(101)-oriented α-cristobalite SiO2 with a single-silanol surface concentration of 4.9 × 10¹⁴ cm⁻², C atom (in C9H16HfN2; bonded to 2 H and N) of the adsorbed product of the step O-Hf(C5H5)(NMe2)2* + H → O-Hf(C5H5)(NMe2)(NMeCH2)* + H2 (earlier: HfCp(NMe2)3 binds at O-H and loses NMe2 as HNMe2), surface coverage 0.61 nm⁻²
functional: HSE06 ΔSCF on r2SCAN+rVV10 geometries
remark: its lab check passed, but had no case like this; the product may have lower forms; about the mean of a spin-split line
carbon 1s ionisation energy referred to the adsorbate-free surface's vacuum level after calibration against a single measured line: 290.02 eV